Calculated properties

Formula	Case	Theory	Remark	Energy of the transition state less that on the clean surface, both relative to the gas [eV]
the reaction CH3OH* → CH2OH* + H* on Rh(111) precovered with 2.5 Me-amd per nm²	1.57 nm² cell, Me-amd: N,N'-dimethylacetamidinate	optB88-vdW//rev-vdW-DF2	the same calculation in rev-vdW-DF2 missed its lab check on clean surfaces' barriers; it binds differently on the clean surface; the clean surface's cell may differ in width	-0.01
reaction Ru(PhEt)(chd)* → Ru(chd)* + PhEt* on Ru(0001) precovered with 7.5 O per nm²	1.59 nm² cell, PhEt: ethylbenzene, chd: 1,3-cyclohexadiene	optB88-vdW//rev-vdW-DF2	the same calculation in rev-vdW-DF2 missed its lab check on clean surfaces' barriers; the clean surface's value is doubtful	0.21
HCOOH(ads) → CHOH(ads) + O(ads) on acetylacetonate-covered Mo(321) (1.8 ligands/nm²)	1.67 nm² cell, acac: acetylacetonate	r2SCAN+rVV10//rev-vdW-DF2	the same calculation in rev-vdW-DF2 missed its lab check on clean surfaces' barriers; the layer has a lower arrangement that the search missed; the clean surface's cell may differ in width	0.21
reaction Ir(hfac)(CO)2* → Ir(CO)2* + hfac* on Ir(211) precovered with 2.2 Si per nm²	1.82 nm² cell, hfac: hexafluoroacetylacetonate	optB88-vdW//rev-vdW-DF2	the same calculation in rev-vdW-DF2 missed its lab check on clean surfaces' barriers; the barrier may be too high, as the path starts above the reactants' lowest state; the saddle has no imaginary mode on a rigid slab; it binds differently on the clean surface	1.21